DFT results

Formula; Space group; System; Method; Remark; Result; measured
ScGa; P4/mmm; -; r2SCAN meta-GGA; -; computed band-gap energy 0.00 eV; -
BaBiF6; P1; -; G₀W₀@HSE06; -; "minimum direct G0W0 band gap (HSE06 starting point) 5.00 eV; G0W0 offset of the lowest direct gap above the band gap (HSE06 starting point) 0.18 eV"; -
Cs3BAs2; C2/c; -; r2SCAN+rVV10; -; V/N 38.3 Å³/atom; -
Li3CaF5; Cmcm; -; r2SCAN meta-GGA; -; V/N 9.7 Å³/atom; -
Cs2LiScBr6; P-3m1; -; r2SCAN meta-GGA; -; ΔE_f -2.02 eV atom⁻¹; -
lithium orthozirconate (Li4ZrO4); Cmcm; -; r2SCAN meta-GGA; -; net magnetic moment μ 0.00 μB per atom; -
BiMgO2Cl; P21/m; -; r2SCAN+rVV10; -; "crystal density 5.67 g/cm^3; ΔE vs. competing phases 92 meV/atom; cohesive energy E_c 4.30 eV atom⁻¹"; -
Ta4VSb4; I4/m; -; r2SCAN meta-GGA; -; "crystal density 11.23 g/cm^3; cohesive energy E_c 5.35 eV atom⁻¹; total density of states (TDOS) at E_F 0.481 per eV per atom"; -
CsTlAgF6; I-4m2; -; r2SCAN meta-GGA; -; "crystal density 5.33 g/cm^3; cohesive energy E_c 3.21 eV atom⁻¹"; -
KLiZn2P2; P-3m1; -; r2SCAN meta-GGA; -; net magnetic moment μ 0.00 μB per atom; -
NASICON-type MnTi4(PO4)6; -; -; r2SCAN+U; -; ΔE_f -2.80 eV atom⁻¹; -
LiAlC; P63mc; -; r2SCAN+rVV10; -; V/N 9.8 Å³/atom; -
RbLuTiO4; P4/nmm; -; DFT (PBE); -; net magnetic moment μ 0.00 μB per atom; -
Ba2SrV2O8; R-3m; -; DFT (PBE); -; V/N 15.8 Å³/atom; -
LaNb3O6; R32; -; r2SCAN meta-GGA; -; net magnetic moment μ 0.00 μB per atom; -
double perovskite strontium copper tellurate; -; -; r2SCAN meta-GGA; -; computed minimum vertical gap between the valence and conduction bands 1.30 eV; -
SnI2F2; P2/c; -; r2SCAN+rVV10; -; net magnetic moment μ 0.00 μB per atom; -
K2ZnSiS4; C2; -; r2SCAN+rVV10; -; "crystal density 2.47 g/cm^3; cohesive energy E_c 3.77 eV atom⁻¹"; -
Li3Mo3O8; R3m; -; r2SCAN meta-GGA; -; ΔE_f -2.18 eV atom⁻¹; -
MnAg7O2; R-3m; -; r2SCAN meta-GGA; -; "largest atomic magnetic moment 2.91 μB; J_s 0.00 T; absolute value of the spin polarization at E_F 0.0 %; FM stabilisation energy against the most favourable competing order -51 meV per magnetic atom"; -
gallium oxide hydroxide (GaO(OH)); Cm; -; HSE06 hybrid DFT; -; computed minimum vertical gap between the valence and conduction bands 5.32 eV; GaO(OH) (α, orthorhombic, Pnma): optical gap = 5.27 eV (direct allowed, sol-gel film on quartz annealed at 300 C, UV-VIS absorption)
CsMoCl4; P4/mbm; -; r2SCAN+rVV10; -; net magnetic moment μ 0.00 μB per atom; -
LaWN3; C2/m; -; r2SCAN meta-GGA; -; net magnetic moment μ 0.00 μB per atom; -
Gd8C4Br3; R-3m; -; r2SCAN+rVV10; -; V/N 22.2 Å³/atom; -
CrIr3; Pm-3m; no spin; DFT (PBE); -; ΔE_f -0.18 eV atom⁻¹; -
NiAl2S4; P-3m1; -; HSE06 hybrid DFT; -; computed minimum vertical gap between the valence and conduction bands 2.58 eV; -
defect chalcopyrite HgAl2S4; -; -; r2SCAN meta-GGA; -; computed minimum vertical gap between the valence and conduction bands 2.58 eV; -
NaGdAg6O8; Pm-3; -; r2SCAN meta-GGA; the crystal is unstable; reaction energy for O2 evolution 0.13 eV per molecule; -
Ra2PbSn2S5; P-1; -; r2SCAN+rVV10; -; ΔE_f -1.29 eV atom⁻¹; -
dipotassium tetrabromopalladate (K2PdBr4); P4/mmm; -; optB86b-vdW; -; ΔE_f -1.19 eV atom⁻¹; formation enthalpy = -908.8 kJ/mol
VMnSi; Pnma; -; r2SCAN meta-GGA; -; V/N 12.7 Å³/atom; -
MnBeAs; Pnma; -; r2SCAN+rVV10; -; "crystal density 5.65 g/cm^3; ΔE vs. competing phases 231 meV/atom; cohesive energy E_c 3.57 eV atom⁻¹; total density of states (TDOS) at E_F 0.25 per eV per atom"; -